HISS gives Sb_{Si} in sinoite (Si2N2O) (spin-polarized, total moment 1 μB at charge state -2 and 0 μB at charge state -3, not the lowest-energy structure but a metastable one at charge state -2) (remark: one charge is never the lowest (negative U); the same atoms are lower as another defect; such barriers missed their lab check, and real ones can be far lower) a classical e⁻ capture barrier (CCD curve crossing, q_initial = -2) of 0.01 eV and a non-radiative electron-capture barrier by Marcus theory, starting from charge state -2 of 0.01 eV.